DFT results

polar orthorhombic (Pca21) ZrO2 with N on 3.12% of the anion sites and Cl on 3.12% of the anion sites, Pbcm-mediated uniform switching, O displaced through the metal planes, Zr32O60N2Cl2 supercell, no external stress / r2SCAN+rVV10 (remark: this method missed its lab check; real films switch at far lower fields) / intrinsic coercive field from the path's steepest slope (forward): 12.3 MV/cm / intrinsic coercive field from the path's steepest slope (backward): 12.1 MV/cm
polar orthorhombic (Pca21) ZrO2 with Ti on 12.5% of the cation sites, (111) film at 0% biaxial strain, one quasi-random Zr28Ti4O64 cell, uniform polarization reversal with oxygen crossing the cation planes, through Pbcm / r²SCAN (remark: the same calculation in r2SCAN+rVV10 missed its lab check; real films switch at far lower fields) / intrinsic coercive field from the path's steepest slope (forward): 12.2 MV/cm / intrinsic coercive field from the path's steepest slope (backward): 12.4 MV/cm
polar orthorhombic (Pca21) Hf0.5Zr0.5O2 with Ge on 3.12% of the cation sites and Ti on 3.12% of the cation sites, stress-free, one quasi-random Hf15Zr15GeTiO64 cell, uniform polarization reversal with oxygen crossing the cation planes, through Pbcm / r2SCAN+rVV10 (remark: this method missed its lab check; real films switch at far lower fields) / intrinsic coercive field from the path's steepest slope (forward): 16.0 MV/cm / intrinsic coercive field from the path's steepest slope (backward): 15.7 MV/cm
wurtzite-structure GaN containing 16.7 at.% lithium and 16.7 at.% tantalum relative to total cations, zero stress, single Ga32Li8Ta8N48 SQS, homogeneous polarization switching via the nonpolar h-BN-like phase / r²SCAN (remark: the same calculation in r2SCAN+rVV10 missed its lab check; real films switch at far lower fields) / intrinsic coercive field from the path's steepest slope (forward): 17.0 MV/cm / intrinsic coercive field from the path's steepest slope (backward): 19.5 MV/cm